compound  system  method  remark  result
bixbyite In2O3  N_O-Mo_In pair, charge +2, on the In site with 6 O at 2.13 to 2.23 Å, atom: O with 1 Mo at 1.90 Å and 3 In at 2.30 to 2.42 Å, 1.9 Å from the defect  r2SCAN ΔSCF  such values missed their lab check  O 1s binding energy shift with respect to the pristine bulk 1.31 eV; O 1s BE shift due to initial-state effects, relative to the perfect lattice 1.58 eV; core-hole screening component of the oxygen 1s XPS chemical shift vs. the defect-free crystal -0.27 eV
missing O atom near the interface of amorphous La2O3 with amorphous SiO2  4.4 Å into the amorphous SiO2 from interface 1, at a site bonded to 2 Si  HSE06 hybrid DFT  one site in one model; includes a wider rearrangement of the stack; not converged with the cell's size; an unsure charge correction; this method missed its lab check  defect level (+2/+1) above EV of a-La2O3 2.10 eV; (+2/+1) charge transition level below the CBM of amorphous La2O3 2.62 eV; defect level (+2/+1) above EV of a-SiO2 4.11 eV; (+2/+1) charge transition level below the CBM of amorphous SiO2 3.36 eV; defect level (+1/0) above EV of a-La2O3 2.46 eV; (+1/0) charge transition level below the CBM of amorphous La2O3 2.27 eV
amorphous indium gallium zinc oxide with an atomic ratio of In:Ga:Zn = 1:2:1  O atom (of a hydroxyl; neighbours Ga at 1.99 Å (which has 5 O), Zn at 2.25 Å (4 O), In at 2.28 Å (6 O); H at 1.003 Å; 1.0 Å from the defect) at interstitial H (charge +1; as a hydroxyl; nearest metals Zn at 2.3 Å, In at 2.4 Å, Ga at 2.6 Å, In at 2.6 Å and Ga at 2.8 Å)  HSE06 on r2SCAN geometries  such values missed their lab check; a learned potential made the glass  NQCC C_Q for ¹⁷O -4.55 MHz; EFG asymmetry parameter η 0.70
Ag_4 on clean rutile TiO2(110)  lowest form found, unreacted with the surface  HSE06+D3(BJ)//r2SCAN+rVV10  the same calculation in r2SCAN+rVV10 missed its lab check; the program warned about an electronic state; depends on the slab's thickness  binding energy per atom relative to isolated adatoms (positive = bound) 1.03 eV; energy released per atom on forming the adsorbed cluster from free gas-phase atoms (positive if exothermic) 1.73 eV; binding energy relative to separate adsorbed clusters of 2 and 2 atoms (positive if bound) 0.10 eV
amorphous oxide of In and Zn in the atomic ratio 1:2  O atom (bonded to 2 In and 1 Zn; 1.52 Å from the defect) at interstitial H (charge -1; as a hydroxyl; nearest metals Zn at 2.3 Å, Zn at 2.5 Å, In at 2.6 Å, In at 2.6 Å and In at 2.8 Å)  r2SCAN meta-GGA  not checked against measurements; a learned potential made the glass; it may ionize in a larger cell; metals trap two of the electrons, and in HSE06 such forms are almost never as stable as charge +1; includes a lasting rearrangement of the glass; without the cell's charged background, about 0.2 eV higher per unit of positive charge; with the core hole its sign may differ  initial-state contribution to the O 1s binding energy shift from the average over O atoms in the defect-free film -0.28 eV; initial-state ΔBE(O 1s) vs. the same atom without the defect 0.43 eV
Zn replacing Hf near the interface of an amorphous HfO2 layer on amorphous InGaZnO4  5.5 Å into the amorphous HfO2 from interface 2, at a site bonded to 7 O, Fermi level at the VBM of amorphous InGaZnO4, against hcp Zn and hcp Hf  HISS  one site in one model; a hybrid's energy for a metal is a doubtful reference; not checked against measurements  formation energy (q = 0) 9.55 eV; formation energy (q = -1) 12.46 eV; formation energy (q = -2) 14.14 eV
bilayer of MoSiGeN4 (N-Si-N-Mo-N-Ge-N from the bottom) on MoSi2N4 with its upper layer shifted 7/12 of the cell's long diagonal from AbBcBbA AcCbCcA stacking  sites lettered from the bottom, anions in capitals, strained to a common lattice, AbBcBbA BaAcAaB is at 1/3  r2SCAN+rVV10  not checked against measurements  energy above the AbBcBbA BaAcAaB stacking 44.32 meV per unit cell; van der Waals gap (distance between facing atomic planes) 3.131 Å; potential step ΔV (upper minus lower vacuum) -580.6 mV
NH2/NH-terminated β-Si3N4(0001) (6.0 NH2 nm⁻², 6.0 NH nm⁻²)  band of the scissor of NH2 bonded to Si (one mode per cell) at the reacting site before the step N-H* + SiHCl3 → N-SiHCl2* + HCl, 1.5 nm² cell  r2SCAN+rVV10  such values missed their lab check in r2SCAN+rVV10  vibrational frequency in the harmonic approximation 1528 cm^-1; harmonic wavenumber with deuterium substituted for hydrogen 1146 cm^-1